Calculated properties

crystal  space group  theory  density of states within about 0.4 eV of the Fermi energy [states/eV per atom]
TaW₃S₅Te₃  P3m1  HSE06+D3(BJ)  0.168